Calculated properties

compound & space group & method & result \\
\hline
Re$_2$ScBa$_4$O$_{12}$ & No. 166 & DFT (r2SCAN) & magnetic moment 0.05 μ_B/atom \\
W$_3$TiTl$_2$O$_{12}$ & No. 5 & DFT (r2SCAN) & hole effective mass at 3 degrees from the crystallographic a direction 2.0 m_0; hole eff. mass (b direction) 6.2 m_0; effective hole mass along a direction tilted 3° from the normal to the a–b plane 17 m_0 \\
LiMnVP$_2$O$_8$F$_2$ & No. 1 & r²SCAN+U & E_above_hull 3 meV/atom; density ρ 3.31 g/cm^3 \\
PdFe$_2$ & No. 227 & DFT (r2SCAN) & wavelength of the dip in reflectivity 630 nm; reflectivity at the dip wavelength 51 % \\
Al$_2$SrBa$_2$P$_4$ & No. 12 & r²SCAN+rVV10 & average net Bader charge per Ba atom 1.35 e; average net Bader charge per Sr atom 1.41 e; average net Bader charge per Al atom 2.09 e; average net Bader charge per P atom -2.07 e \\
Sn$_4$InPt$_3$Ba$_2$ & No. 115 & DFT (r2SCAN) & ε$_2$^inter(0.5 eV) 51; ε$_2$^inter(0.75 eV) 33; ε$_2$^inter(1 eV) 24; ε$_2$^inter(1.25 eV) 24; ε$_2$^inter(1.5 eV) 20; ε$_2$^inter(2 eV) 16 \\
Sc$_4$ZnSe$_2$S & No. 10 & DFT (r2SCAN) & hyperbolic bandwidth 0.00 eV; mean ε2 over 800–2500 nm (interband only, no Drude term) 24 \\
BiCu$_2$Y$_2$ & No. 127 & DFT (r2SCAN) & Cu–Cu nearest-neighbor distance 2.44 Å; minimum Cu–Bi interatomic distance 2.94 Å; minimum Y–Cu interatomic distance 2.96 Å \\
Pu$_3$Br$_7$Cl & No. 156 & r²SCAN+rVV10 & density of states at the Fermi level with spin-orbit coupling 0.72 per eV per atom \\
CuZrGeSb & No. 129 & DFT (r2SCAN) & density of states at the Fermi level with spin-orbit coupling 0.15 per eV per atom \\
Nb$_2$ZrB$_6$ & No. 191 & DFT (r2SCAN) & bulk elastic modulus 277 GPa \\
RuSrO$_4$F & No. 12 & r²SCAN shifted to the HSE06 gap & n$_b$(589 nm) 1.91; refractive index at 589 nm in a direction 35° from the a axis 1.97; refractive index at 44° from [001] at a wavelength of 589 nm 2.19 \\
AgYSrSe$_3$ & No. 11 & r²SCAN+rVV10 & G 26.7 GPa; Young's modulus (Y) 67.9 GPa; Poisson coefficient 0.27; density ρ 5.56 g/cm^3; B 48.7 GPa; elastic anisotropy (universal index) 0.66 \\
Al$_6$Co$_5$Cr & No. 65 & DFT (r2SCAN) & orbital-resolved DOS at E$_F$ for Cr 3d (eV⁻¹ per Cr atom) 0.26; orbital-resolved DOS at E$_F$ for Co 3d (eV⁻¹ per Co atom) 0.30; orbital-resolved DOS at E$_F$ for Al 3p (eV⁻¹ per Al atom) 0.094 \\
BaCuScTe2S & Cmcm & r²SCAN+rVV10 & bulk elastic modulus 54 GPa \\
NiLa & No. 62 & DFT (r2SCAN) & orbital-resolved DOS at E$_F$ for La 5d (eV⁻¹ per La atom) 0.83; orbital-resolved DOS at E$_F$ for La 4f (eV⁻¹ per La atom) 0.077; orbital-resolved DOS at E$_F$ for Ni 3d (eV⁻¹ per Ni atom) 0.34 \\
cubic perovskite silver niobate & - & DFT (r2SCAN) & bulk elastic modulus 213 GPa \\
C$_{13}$H$_{13}$Cl$_2$NO & No. 4 & r²SCAN+rVV10 & heat of formation -0.06 eV/atom \\
CrTlCs$_2$F$_6$ & No. 225 & r²SCAN+U & average net Bader charge per Cs atom 0.92 e; average net Bader charge per Tl atom 0.89 e; average net Bader charge per Cr atom 2.04 e; average net Bader charge per F atom -0.79 e \\
ReWNb$_3$ & No. 63 & DFT (r2SCAN) & bare Drude plasma energy 6.17 eV; minimum unscreened plasma energy over polarizations 4.97 eV; energy of the lowest-lying plasmon 14.20 eV; −Re(ε)/Im(ε) at a wavelength of 633 nm 0.09; solar energy absorption of an opaque layer 35 %; fraction of daylight transmitted by a 10-nm-thick film 16 % \\
CuRuLa$_2$ & No. 11 & DFT (r2SCAN) & ε$_2$^inter(0.5 eV) 49; ε$_2$^inter(0.75 eV) 35; ε$_2$^inter(1 eV) 33; ε$_2$^inter(1.25 eV) 32; ε$_2$^inter(1.5 eV) 31; ε$_2$^inter(2 eV) 28 \\
Ru$_2$MgGe & No. 63 & DFT (r2SCAN) & 450 nm reflectance 50 %; 550 nm reflectance 57 %; 633 nm reflectance 59 %; 650 nm reflectance 60 % \\
GaPd$_6$Fe & No. 123 & DFT (r2SCAN) & ε$_2$^inter(3 eV) 12; ε$_2$^inter(5 eV) 5.6 \\
In$_2$RaF$_8$ & No. 12 & DFT (r2SCAN) & 5s-projected electron count per In site in the occupied bands 0.5; centre of gravity of the occupied In 5s states with respect to the top of the valence band -4.47 eV; 5p-projected electron count per In site in the occupied bands 0.5; centre of gravity of the occupied In 5p states with respect to the top of the valence band -2.91 eV; 2p-projected electron count per F site in the occupied bands 5.7; centre of gravity of the occupied F 2p states with respect to the top of the valence band -1.67 eV \\